Calculations on NOV6 in R-3 with PBEsol yield an a-axis length of 4.765 Å, a c-axis length of 13.54 Å, a volumetric mass density of 6.283 g/cm³ and a nearest-neighbor distance averaged over all atoms of 1.950 Å.